Computed values

LAK on r2SCAN geometries gives an O atom (bonded to 2 Ga and 2 Zn; 3.60 Å from the defect) at interstitial H (charge -1; as a hydroxyl; nearest metals Zn at 2.5 Å, In at 2.5 Å, In at 2.7 Å, Zn at 2.7 Å and Zn at 2.8 Å) in a-InGaZnO4 (cooling rate 270 K/ps) (remark: such values missed their lab check; a learned potential made the glass; the structure isn't a minimum in HSE06; it may ionize in a larger cell; metals trap two of the electrons, and in HSE06 such forms are almost never as stable as charge +1; includes a lasting rearrangement of the glass) a quadrupole coupling C_Q of ¹⁷O of 2.39 MHz.